Calculated properties

compound & symmetry & method & result \\
\hline
Sr$_2$Cu$_2$CoO$_2$Se$_2$ & I4/mmm, tetragonal & r2SCAN & bulk over shear modulus 2.21; longitudinal sound speed 4.69 km/s; transverse sound speed 2.49 km/s; mean sound speed 2.78 km/s; Debye temperature 325 K; minimum lattice thermal conductivity 0.83 W/(m K) \\
WCr$_3$B$_2$ & Fmm2, orthorhombic & r2SCAN & log moment slope with log volume 13.4; hydrostatic bulk modulus 221 GPa \\